First-principles data

Q: What does r2SCAN+U+rVV10 give for NiSnBr₆ in P-31c?
A: The χ (monolayer) is 4.87 eV, the monolayer total magnetic moment is 2 μB per formula unit, the layer thickness between outermost atomic planes is 2.99 angstrom, the relaxation strain of the exfoliated layer is 0.2 %, the bulk interlayer spacing is 6.20 angstrom and the shortest interlayer contact is 3.83 angstrom.

Task: estimate the r2SCAN+rVV10 result for GeO (germanium(II) oxide) in Imm2.
Answer: χ (monolayer) 2.92 eV, layer thickness between outermost atomic planes 2.31 angstrom, bulk interlayer spacing 6.49 angstrom and shortest interlayer contact 4.17 angstrom

Task: estimate the r2SCAN+rVV10 result for CaCl2·2H2O in Pbcn.
Answer: χ (monolayer) 1.72 eV, layer thickness between outermost atomic planes 3.39 angstrom, bulk interlayer spacing 5.91 angstrom and shortest interlayer contact 2.22 angstrom

Q: What does r2SCAN+rVV10 give for Ca₂SCl₂ in R-3m?
A: The χ (monolayer) is 3.22 eV, the layer thickness between outermost atomic planes is 6.11 angstrom, the relaxation strain of the exfoliated layer is 0.0 %, the bulk interlayer spacing is 9.05 angstrom and the shortest interlayer contact is 3.76 angstrom.